Computed values

Crystal & Case & Method & Remark & Result \\
\hline
amorphous In-Ga-Zn-O (In:Ga:Zn = 3:2:1) & O atom (bonded to 1 In and 2 Ga; 2.18 Å from the defect) at an O vacancy holding one H (charge +1; as H on metal; the missing O was bonded to 1 In, 1 Ga and 2 Zn; nearest metals Ga at 1.9 Å, Zn at 2.3 Å, In at 2.5 Å, Zn at 2.6 Å and Ga at 3.2 Å) & HSE06 on r2SCAN geometries & such values missed their lab check; a learned potential made the glass; includes a lasting rearrangement of the glass & ¹⁷O QCC (C_Q) -5.93 MHz \\
a-Ga-Zn-O (cation ratio Ga:Zn = 2:1) & O atom (bonded to 3 Ga; 3.14 Å from the defect) at interstitial H (charge +1; as a hydroxyl; nearest metals Ga at 2.5 Å, Zn at 2.6 Å, Ga at 3.2 Å, Zn at 3.3 Å and Ga at 3.3 Å) & r²SCAN & such values missed their lab check; a learned potential made the glass; includes a lasting rearrangement of the glass & ¹⁷O QCC (C_Q) 5.93 MHz; electric-field-gradient (EFG) asymmetry η 0.17 \\